| crystal | case | theory | remark | activation barrier (from the adsorbed state) [eV] |
|---|---|---|---|---|
| clean (110) facet of Mo | reaction Mo(CO)6 → Mo(CO)5* + CO* at a full inhibitor layer of butylphosphonic acid (bound by BuPO3H2 → PC4H10O3* + ½ H2; 5.9 per nm²), lateral cell area: 1.54 nm² | rev-vdW-DF2//r2SCAN+rVV10 | not checked against measurements; a surface atom is drawn up, over an unknown barrier; from a constrained structure, not a true saddle; its electronic state is in doubt; the inhibitors move aside, over an unknown barrier | 7.75 |